Within r2SCAN+rVV10, against HSE06's band edges, a Mg substitutional on Al (MgAl) in monoclinic Al4Sb2Te2Se (Cm) is found to have an ionisation energy of the defect's deepest level with respect to the closer band edge of 0.46 eV and a magnesium acceptor ionization energy of 0.46 eV. An interstitial H atom (H(i)) in rhombohedral Cd2RuCl6 (R-3) was studied in r2SCAN+rVV10, against HSE06's band edges, where its ionisation energy of the defect's deepest level with respect to the closer band edge equals 1.38 eV, its donor ionization energy ΔED from the conduction band edge equals 2.24 eV, its acceptor level above the VBM equals 1.75 eV and its ΔE_form(H_i, q = +1) at the VBM equals 1.06 eV. Interstitial H in MgCd3Se4 (P-43m) was studied in r2SCAN+rVV10, against HSE06's band edges, where its ionisation energy of the defect's deepest level with respect to the closer band edge equals 0.39 eV, its donor ionization energy ΔED from the conduction band edge equals 0.39 eV, its acceptor level above the VBM equals 1.65 eV and its ΔE_form(H_i, q = +1) at the VBM equals 0.56 eV. A Cu substitutional on Zn (CuZn) in orthorhombic ZnGaPS (Pmm2) was studied in r2SCAN, against HSE06's band edges, where its ionisation energy of the defect's deepest level with respect to the closer band edge equals 0.70 eV and its ionisation energy EA of the copper acceptor measured from the valence-band edge equals 0.70 eV.